formula	space group	functional	result
triclinic BaGa₂SiS₆	No. 1	DFT-r2SCAN	elastic constant (C24) 2.2 GPa; elastic constant (C25) 1.9 GPa; elastic constant (C26) -7.5 GPa; elastic constant (C34) -2.7 GPa; elastic constant (C35) 6.6 GPa; elastic constant (C36) 2.3 GPa
hexagonal Sr₃PdSn₃Ge₂	No. 189	DFT-r2SCAN	mean Bader basin volume (Sr) 19.5 Å³; mean Bader basin volume (Pd) 23.9 Å³; mean Bader basin volume (Sn) 29.7 Å³; mean Bader basin volume (Ge) 32.0 Å³
Mn2NiZnN	P4/mmm	DFT-r2SCAN	formation energy -0.33 eV per atom
SrAu2Al	Pnma	DFT-r2SCAN	field gradient Vzz (Sr) -3.04 ×10²¹ V/m²; field gradient's asymmetry (Sr) 0.62; quadrupole coupling size (Sr) 22.4 MHz; highest NQR line (Sr) 3.61 MHz; field gradient Vzz (Al) 2.07 ×10²¹ V/m²; field gradient's asymmetry (Al) 0.04